Computed values

At the DFT (r2SCAN) level, Yb3GaC (Pm-3m) shows a mean Bader basin volume (Yb) of 17.8 Å³, a mean Bader basin volume (Ga) of 40.3 Å³ and a mean Bader basin volume (C) of 17.8 Å³.
According to DFT (r2SCAN), NiAs-type PtSb (P6₃/mmc) has a mean Bader basin volume (Pt) of 21.1 Å³ and a mean Bader basin volume (Sb) of 20.7 Å³.